Crystal; Case; Method; Remark; Mean energy of the third-lowest Ti d level in the conduction band (above the valence band edge) [eV]; Bottom of the third-lowest Ti d level in the conduction band (above the valence band edge) [eV]; Top of the third-lowest Ti d level in the conduction band (above the valence band edge) [eV]; Filling of the third-lowest Ti d level in the conduction band [%]; Share on Ti of the third-lowest Ti d level in the conduction band [%]
InGaZnO4 (space group R3m) with 6.25% Ti substitution on the Zn sublattice (7.7×10²⁰ cm⁻³); Ga and Zn on separate crystal planes, periodically arranged neutral dopants, cell fixed to the undoped r2SCAN one, spin-orbit interaction omitted; LAK on r2SCAN geometries; not checked against measurements; 4.75; 4.66; 4.91; 0.0; 54
Ti-doped SnO2 (P42/mnm, 2.08% of Sn sites substituted, 5.7×10²⁰ cm⁻³); neutral dopants in a periodic supercell, undoped r2SCAN lattice parameters, without SOC; LAK on r2SCAN geometries; not checked against measurements; 5.51; 5.14; 5.73; 0.0; 35